DFT results

WP2 (C2/m), +2% biaxial strain in the (100) plane by PBEsol → longest distance from P to its first shell of neighbours 2.786 Å, strain normal to the (100) plane -1.164 %
ordered Ta0.5Nb0.5P (Imm2) by PBEsol → longest distance from P to its first shell of neighbours 2.523 Å